DFT results

formula  symmetry  method  remark  result
ZnGeP₂(100) deposited on BiGaO₃(001)  -  r2SCAN+rVV10  -  interface separation energy 0.925 J/m^2; minimum distance across the interface d_min 1.60 Å; interfacial dipole -0.00379 eV
Nb(110) deposited on LaVO₄(001), coincidence cell 3  -  r2SCAN+rVV10  this method failed a lab check: work of separation  interface separation energy 2.21 J/m^2
Sb₂Te(0001) deposited on BaSiO₃(001)  -  r2SCAN+rVV10  -  minimum distance across the interface d_min 3.01 Å; interfacial dipole 0.546 eV
zinc blende Sn₀.₅Ge₀.₅  -  r2SCAN  -  calculated band gap 0.00 eV
Ba₃Sn₂O₇  #139  r2SCAN  -  average volume per atom 15.5 Å^3/atom
ZrH₂(101) contact on AgAlTe₂(110)  -  r2SCAN+rVV10 with HSE06 band edges  this method failed a lab check: a barrier's change between two metals on one substrate  electron barrier height 0.753 eV; hole barrier height 1.21 eV
Fm-3m Cu(100) on P42/mmc PtS(101)  -  r2SCAN+rVV10  -  minimum distance across the interface d_min 2.17 Å; interfacial dipole -0.453 eV
Re(0001) deposited on ScAlO₃(100)  -  r2SCAN+rVV10  this method failed a lab check: work of separation  interface separation energy 1.62 J/m^2
PdSb₂(100) contact on Si(111)  -  r2SCAN+rVV10 with HSE06 band edges  this method failed a lab check: a barrier's change between two metals on one substrate  electron barrier height 0.675 eV; hole barrier height 0.441 eV
Cu₃VSe₄(110)/cubic ZnS(110) interface  -  r2SCAN+rVV10 with HSE06 band edges  -  VBO (Cu₃VSe₄ − ZnS) 1.41 eV; CBO (Cu₃VSe₄ − ZnS) -0.298 eV
LaCu₂(10-11) deposited on AlInN₂(010) [wurtzite (10-10)]  -  r2SCAN+rVV10  -  minimum distance across the interface d_min 2.26 Å; interfacial dipole -1.11 eV
V₃Cr/a-ZrO₂ interface  -  r2SCAN with HSE06 band edges  a learned potential made the glass; doubtful  hole barrier height 4.00 eV
Ba₃MgNb₂O₉(11-20)/Ca₂Ta₂O₇(110) interface  -  r2SCAN+rVV10 with HSE06 band edges  -  VBO (Ba₃MgNb₂O₉ − Ca₂Ta₂O₇) -1.51 eV; CBO (Ba₃MgNb₂O₉ − Ca₂Ta₂O₇) -0.966 eV
BiSe₂(10-1)/ThCu₂P₂(0001) interface  -  r2SCAN+rVV10 with HSE06 band edges  -  VBO (BiSe₂ − ThCu₂P₂) -0.687 eV; CBO (BiSe₂ − ThCu₂P₂) -0.0922 eV
CuInTe₂(110)/trigonal SiO₂(01-11) interface  -  r2SCAN+rVV10 with HSE06 band edges  -  VBO (CuInTe₂ − SiO₂) 3.42 eV; CBO (CuInTe₂ − SiO₂) -3.61 eV
Mo₅Si₃(110) deposited on BaF₂(110)  -  r2SCAN+rVV10  this method failed a lab check: work of separation  interface separation energy 0.721 J/m^2